DFT results

Formula & Space group & Theory & Volume per atom [Å^3/atom] \\
\hline
CsNiFeF6 & Imma & r²SCAN+U & 16 \\